DFT results

Zn₆Ag₆Sr (space group C2/m, No. 12), Au atom occupying a Zn lattice site (site 1 of 2), 1 out of 12 by r²SCAN -> unit-cell parameter a 10.71 Å, b 9.285 Å, unit-cell parameter c 5.176 Å, average nearest-neighbor distance at the 10-coordinate dopant site 2.848 Å, relative change in volume per atom 0.877 %
SrSbO₂Cl (space group Cmcm, No. 63) by HSE -> unit-cell parameter a 5.681 Å, b 12.23 Å, unit-cell parameter c 5.444 Å, volumetric mass density 4.861 g/cm^3, ⟨dNN⟩ 2.376 Å, minimum interatomic distance 2.074 Å
PdLaAs (space group P6₃/mmc, No. 194) by r²SCAN -> unit-cell parameter a 4.405 Å, unit-cell parameter c 8.009 Å
ordered Cd₀.₂₅Zn₀.₇₅S₀.₅Se₀.₅ (space group P4̄m2, No. 115), P atom occupying a S lattice site, 1 out of 8 by r²SCAN -> unit-cell parameter a 3.959 Å, unit-cell parameter c 11.49 Å, average nearest-neighbor distance at the 4-coordinate dopant site 2.406 Å, relative change in volume per atom -0.044 %